Cr5BSi3 (P63/mcm): theory against experiment

Lattice constant a: calculated: PBE 7.005 Å; PBEsol 6.943 Å | expt.: 7.06 Å (Mn5Si3 type (D88))
Lattice constant c: calculated: PBE 4.707 Å; PBEsol 4.634 Å | expt.: 4.73 Å (Mn5Si3 type (D88))